Computed values

When half-Heusler TaFeSb is calculated with phonons at Γ and the response to a field (r2SCAN), the zero-frequency dielectric constant ε(0) given to AMSET is 34.2 and the ħω_po is 43 meV. When Mg3IrO6 [R-3] is calculated with r2SCAN, the ρ is 5.54 g/cc, the energy above the convex hull of competing phases is 27 meV/atom and the crystal binding energy relative to isolated atoms is 5.00 eV/atom. When ThSbSe [P4/nmm, no. 129] is calculated with rev-vdW-DF2, the ρ is 9.02 g/cc, the energy above the convex hull of competing phases is 10 meV/atom and the electronic density of states at the Fermi level N(E_F) is 0.51 per eV per atom. When In5Se8 [P-42m, no. 111] is calculated with r2SCAN, the modulus of rigidity is 10 GPa and the Young modulus is 25 GPa.